The reaction [C4H9S]* + InMe3 → Me* + [C4H9S]InMe2 (InMe3 = trimethylindium) at a full inhibitor layer of butanethiol (bound by BuSH → C4H9S* + ½ H2; 5.6 per nm²) on clean TiN(100) (1.78 nm² cell, gas at 10 Pa) was studied in transition-state theory on optB88-vdW//r2SCAN+rVV10 (remark: not checked against measurements; from a constrained structure, not a true saddle; the constraint may raise the top; the reference layer relaxed to a lower form; with estimated vibrations), where its log10 of the reactive sticking coefficient at 250 °C equals -21.6.

The reaction [C2H3O2]* + Ru(C6H6)(chd) → [C2H3O2]Ru(C6H6)* + chd (Ru(C6H6)(chd) = (benzene)(1,3-cyclohexadiene)ruthenium) at a full inhibitor layer of acetic acid (bound by AcOH → C2H3O2* + ½ H2; 7.6 per nm²) on clean Ru(0001) (1.57 nm² cell, gas at 10 Pa) was studied in transition-state theory on r2SCAN+rVV10 (remark: not checked against measurements; from a constrained structure, not a true saddle; the true top may be higher; with estimated vibrations), where its log10 of the reactive sticking coefficient at 250 °C equals -30.1.